Within CCSD(T) with measured sublimation enthalpies, the overall ALD reaction MoO2Cl2(g) + 3 CH3CH2OH(g) → Mo(s) + 3 CH3CHO(g) + 2 HCl(g) + 2 H2O(g) is found to have a reaction enthalpy at 298 K of 1.53 eV. the reaction Ru(EtCp)(dmpd)(g) + 28 O3(g) → Ru(s) + 14 CO2(g) + 10 H2(g) + 28 O2(g) (dmpd: 2,4-dimethylpentadienyl) was studied in ωB97M-V with measured sublimation enthalpies (remark: this method missed its lab check), where its reaction enthalpy at 298 K equals -110.19 eV. the reaction Ir(EtCp)(cod)(g) + 81/2 N2O(g) → Ir(s) + 15 CO2(g) + 81/2 N2(g) + 21/2 H2O(g) (cod: 1,5-cyclooctadiene) was studied in CCSD(T) with measured sublimation enthalpies, where its reaction enthalpy at 298 K equals -124.96 eV. Within ωB97M-V with measured sublimation enthalpies and rev-vdW-DF2's formation energy of the solid, the reaction Al(CH3CH(CH2)CH3)3(g) + RuCp2(g) → RuAl(s) + 2 CpH(g) + 3 CH3C(CH2)CH3(g) + 1/2 H2(g) (remark: this method missed its lab check) is found to have a reaction enthalpy at 298 K of 0.96 eV.